alpha-quartz SiO2 (P3221), As on Si's site next to N on O's site, charge +1, C1 symmetry, local vibrational mode: the only one, an asymmetric Si-N-As stretch, in a phonon gap | HSE06 at r2SCAN's lattice (remark: its lab check passed, but had no case like this) | harmonic wavenumber: 951 cm-1
Si(110) with adsorbed H covering the rest of the surface, band of the bend of SiH bonded to Si (mixed with the bend of SiH bonded to three Si; one mode per cell) at the reacting site after the step SiH2Cl* → SiH* + HCl(g) (at two bonded surface atoms (Si-SiH2Cl and Si-H)), computational cell 1.3 nm² in area | GGA-PBEsol (remark: the product may have lower forms) | harmonic wavenumber: 590 cm-1